DFT results

We ran PBEsol on Ba₂BiNbO₆ (space group C2/m) and found that its shear modulus (VRH average) is 43.69 GPa, its Young's modulus (Voigt–Reuss–Hill average) is 118.1 GPa, its Poisson's ratio (Hill) is 0.351, its longitudinal wave velocity of the polycrystalline aggregate is 5.142 km/s and its polycrystalline transverse sound velocity is 2.462 km/s.